Calculated properties

Task: estimate the r²SCAN result for monoclinic ZrNb3Cr2Mn6(001) surface [Cm, monoclinic].
Answer: surface formation energy 2.32 J/m²

Q: What does r²SCAN+U+rVV10 give for triclinic CoTa2O7 [P1, triclinic]?
A: The atomic volume is 13.1 A^3/atom.

Task: estimate the r²SCAN result for Al7C [P2/m].
Answer: formation energy 0.02 eV/atom

Q: What does r²SCAN give for hexagonal PI3 [P63, hexagonal]?
A: The density is 3.91 g/cc, the energy relative to competing phases is 13 meV per atom and the atomisation energy per atom is 1.87 eV/atom.
As measured, PI3 (P63) has a density of 4.18 g/cm³ (hexagonal, X-ray density).